Simulation summary

Formula  Space group  Case  Functional  Remark  net spin moment [μB/atom]  experiment
LaCo3Ga2  P6/mmm  -  GGA-PBE  -  0.1  -
Mo3Fe3Sn2  Amm2  -1.2% [001] uniaxial strain  GGA-PBEsol  -  0.9  -
La2CoHfO6  P4/mmm  -  vdW-DF  doubtful  0.1  -
Bh-ordered CoPt  -  -  LDA  -  1.1  CoPt (L1_0, P4/mmm): saturation moment per atom = 0.95 μB (sample only partially ordered, neutron diffraction)